| Formula | Symmetry | System | observed | Theory | Result |
|---|---|---|---|---|---|
| Nb5In2Si | I4/mcm | - | - | DFT-r2SCAN | density 8.26 g/cm³; energy above competing phases 34 meV/atom; cohesive energy 5.46 eV/atom; states at Fermi level 0.68 per eV per atom |
| InTiS2 | P63/mmc | start: r²SCAN | - | G0W0@r²SCAN | lifetime of electrons at 2 eV by G0W0 1.9 fs; inelastic mean free path of electrons at 2 eV by G0W0 0.7 nm; lifetime of holes at 2 eV by G0W0 11.5 fs; inelastic mean free path of holes at 2 eV by G0W0 4.8 nm; inelastic mean free path of electrons at 5 eV by G0W0 0.7 nm |
| PtSi2 | Pa-3 | - | - | DFT-r2SCAN | spin polarisation of the current, negative for the minority spin 0.00 %; lowest plasma frequency of any direction 5.21 eV; highest plasma frequency of any direction 5.21 eV; resistivity times mean free path 11.8 10⁻¹⁶ Ω m²; resistivity times mean free path, along the best axis 11.8 10⁻¹⁶ Ω m²; resistivity times mean free path, along the worst axis 11.8 10⁻¹⁶ Ω m² |
| Ba7Bi8O24 | R32 | - | - | r²SCAN, for the best-conducting or the mean polarisation | energy of the lowest plasmon for the best-conducting or the mean polarisation 1.70 eV |
| beryllium oxide | P42/mnm | - | BeO (wurtzite, P63mc): thermal conductivity = 260 W/(m K) | Boltzmann equation in r²SCAN | share of the lattice thermal conductivity that is tunnelling between modes at 300 K by the Boltzmann equation in r2SCAN 0.21 %; ratio of the best direction's lattice thermal conductivity to the worst's at 300 K by the Boltzmann equation in r2SCAN 1.88; lattice thermal conductivity in its worst direction at 300 K by the Boltzmann equation in r2SCAN 159.85 W/(m K); mean width of the phonons, as a share of their frequency, at 300 K by the Boltzmann equation in r2SCAN 0.28 %; mean lattice thermal conductivity in r2SCAN at 300 K 206.7 W/(m K) |
| CsSi8H | P2/m | - | - | DFT-r2SCAN | computed band gap 0.87 eV |
| BiNbMo4O16 | Pma2 | - | - | DFT-r2SCAN | net magnetic moment 0.00 μB per atom |
| Na2PdSn | F-43m | - | - | DFT-r2SCAN | width of the hyperbolic range of photon energy 0.00 eV; chroma C* 43; lightness L* 73; redness a* 24; yellowness b* 36; least plasma energy over polarisations 5.91 eV |
| Be5PoTe4 | I-4m2 | - | - | r²SCAN+rVV10 | computed band gap 2.11 eV |
| ZnAl2GeN4 | Pmn21 | temperature: 300 | - | DFT-r2SCAN | lattice thermal conductivity in its best direction at 300 K by the Boltzmann equation in r2SCAN 76.79 W/(m K); mean lattice thermal conductivity with one isotope of each element at 300 K by the Boltzmann equation in r2SCAN 77.14 W/(m K); share of the heat-carrying phonons' scattering that is by four-phonon collisions at 300 K by the Boltzmann equation in r2SCAN 2.8 %; free path beyond which half of the heat is carried at 300 K by the Boltzmann equation in r2SCAN 621.4 nm; lattice thermal conductivity along a at 300 K by the Boltzmann equation in r2SCAN 75.80 W/(m K); lattice thermal conductivity along b at 300 K by the Boltzmann equation in r2SCAN 64.01 W/(m K) |
| Pd3H2 | R-3c | spin-orbit: if heavy | - | isotropic Eliashberg theory in r²SCAN | superconducting temperature by isotropic Eliashberg theory 0.5 K |
| luzonite-type In0.25Ga0.75As | - | - | - | DFT-r2SCAN | density 5.36 g/cm³; energy above competing phases 20 meV/atom; cohesive energy 3.22 eV/atom |